gas-phase reaction Al(C2H5)2(EtCp) → Al(cyclo[C(CH2CH2)CHCHCHCH])(C2H5) + C2H6 | optB88-vdW//PBE0-D3(BJ) (remark: the same calculation in ωB97M-V missed its lab check on main-group barriers) | enthalpy of activation at 298 K for a single step: 181.5 kJ mol⁻¹
gas-phase reaction Sn(NEt2)4 + HF → SnF(NEt2)3 + HNEt2 | ωB97M(2)//PBE0-D3(BJ) (remark: not checked against measurements; the reactants first form a complex; the barrier from the reactants' complex may be much higher) | apparent enthalpy barrier of the single step at 298 K, relative to infinitely separated reactants: -50.2 kJ mol⁻¹
gas-phase reaction SnBr4 + NH3 → SnBr3(NH2) + HBr | ωB97M-V//PBE0-D3(BJ) (remark: not checked against measurements; the saddle lies below the separated products; the barrier from the reactants' complex may be much higher) | apparent enthalpy barrier of the single step at 298 K, relative to infinitely separated reactants: 73.7 kJ mol⁻¹ | single-step Gibbs energy of the transition state relative to separated reactants at 298 K and 1 bar: 112 kJ mol⁻¹ | single-step Gibbs energy of the transition state relative to separated reactants at 500 K and 1 bar: 140 kJ mol⁻¹ | single-step Gibbs energy of the transition state relative to separated reactants at 700 K and 1 bar: 167 kJ mol⁻¹
gas-phase reaction Sn(hmds)2 + NH3 → Sn(NH2)(hmds) + SiMe3(NHSiMe3), hmds: bis(trimethylsilyl)amido | ωB97M-V//PBE0-D3(BJ) (remark: not checked against measurements; the barrier from the reactants' complex may be much higher) | apparent enthalpy barrier of the single step at 298 K, relative to infinitely separated reactants: 8.8 kJ mol⁻¹ | single-step Gibbs energy of the transition state relative to separated reactants at 298 K and 1 bar: 57 kJ mol⁻¹ | single-step Gibbs energy of the transition state relative to separated reactants at 500 K and 1 bar: 90 kJ mol⁻¹ | single-step Gibbs energy of the transition state relative to separated reactants at 700 K and 1 bar: 123 kJ mol⁻¹
Zn(C2H5)2 + OH → Zn(CH3CH)(C2H5) + H2O (abstraction, gas phase) | PBE0-D3(BJ)//ωB97X-D3(BJ) (remark: the same calculation in ωB97M-V missed its lab check on activation energies) | activation enthalpy at 298 K relative to the separated reactants on the doublet surface: -60.9 kJ mol⁻¹
gas-phase reaction Ge(OEt)4 + H2O → Ge(OH)(OEt)3 + EtOH | r2SCAN-D4//PBE0-D3(BJ) (remark: not checked against measurements; the barrier from the reactants' complex may be much higher) | apparent enthalpy barrier of the single step at 298 K, relative to infinitely separated reactants: 36.7 kJ mol⁻¹
the gas-phase addition Nb((CH3)3CN)(N(CH3)2)3 + SiH4 → Nb((CH3)3CNH)(N(CH3)2)3(SiH3) | PBE0-D3(BJ)//ωB97X-D3(BJ) (remark: not checked against measurements) | activation enthalpy ΔH‡ at 298 K for the singlet pathway from isolated reactants: 104.9 kJ mol⁻¹
gas-phase reaction GaH2(SH) → GaH + H2S | CCSD(T)//PBE0-D3(BJ) (remark: not checked against measurements) | ΔH‡ (298 K), one step: 229.7 kJ mol⁻¹